According to a learned potential, on a structure that it relaxed and DFT didn't, Ti3P (P42/n) (partner: sapphire(0001), face: (1 0 0)) has a work of adhesion to sapphire(0001) by a learned potential, on a structure that it relaxed and DFT didn't of 1.63 J/m², a wetting ratio with sapphire(0001) by a learned potential, on a structure that it relaxed and DFT didn't of 0.33 and an energy of the interface with sapphire(0001) by a learned potential, on a structure that it relaxed and DFT didn't of 2.77 J/m². According to r2SCAN meta-GGA, Ti4GeSi3 (P21/m) has a formation energy of -0.75 eV/atom. At the r²SCAN+rVV10 with HSE06 band edges level, a SnF4(001) (I4/mmm)/HgF2(110) (Fm-3m) heterostructure, lattice match 2 shows a valence offset (film less substrate) of -4.41 eV and a conduction offset (film less substrate) of -1.36 eV. At the r²SCAN+rVV10 with HSE06 band edges level, I-42d CuAlTe2(110) on I-42d AgInSe2(110) shows a valence offset (film less substrate) of 0.483 eV and a conduction offset (film less substrate) of 1.71 eV.